| Crystal | Symmetry | Case | Method | Remark | E_surf [J m⁻²] |
|---|---|---|---|---|---|
| SrPt2As2 (001) surface | P21/c | - | r2SCAN+rVV10 | - | 0.88 |
| Hf3Ge | P42/n | (101) surface | r2SCAN | - | 2.02 |
| SnSi3 (113) surface | P-4m2 | - | r2SCAN+rVV10 | - | 1.23 |
| 2H delafossite AuAlO2 (21-30) surface | - | - | r2SCAN | - | 1.32 |
| tetragonal dichromium boride (332) surface | - | spin polarization neglected | r2SCAN | - | 3.84 |
| Ag3BiSe4 (111) surface | C2/m | - | r2SCAN | - | 0.40 |
| Ca2ZnGe2O7 | P-421m | (001) surface | r2SCAN | - | 0.99 |
| CdZn2O3 (310) surface | Cmc21 | - | r2SCAN+rVV10 | - | 1.21 |
| C4P2F12 (10-1) surface | P-1 | - | r2SCAN+rVV10 | - | 0.09 |
| BaNd2S4 (302) surface | Pnma | - | r2SCAN | - | 0.72 |
| CaRuO4 (121) surface | Pbcn | - | r2SCAN | - | 0.63 |
| YbPtSb | F-43m | (100) surface | r2SCAN+rVV10 | - | 1.28 |
| Sc3Au2Hg3 (21-30) surface | P-62m | - | r2SCAN | - | 1.13 |
| Zr6PtSn (312) surface | Pm-3 | - | r2SCAN | - | 1.75 |
| SrCu2GeS4 (01-11) surface | P3221 | - | r2SCAN+rVV10 | may be polar | 0.74 |
| ZnHfO3 (01-12) surface | R3c | - | r2SCAN | - | 1.47 |
| GeMoO2 (001) surface | P-1 | - | r2SCAN | - | 0.50 |
| Ti4Ta2C5 (10-1) surface | C2/m | - | r2SCAN | - | 2.13 |
| half-Heusler TaRhSn (110) surface | - | - | r2SCAN | - | 2.19 |
| NbMoC (111) surface | Fdd2 | - | r2SCAN | - | 2.85 |
| Sc3Rh2Ga9 (001) surface | Immm | - | r2SCAN | - | 1.19 |
| BeGa2S4 (001) surface | I-42m | - | r2SCAN | - | 0.66 |
| Ir3Al5 (111) surface | C2/c | - | r2SCAN | - | 1.64 |
| Ta5N6 (11-23) surface | P63/mcm | - | PBEsol | - | 2.36 |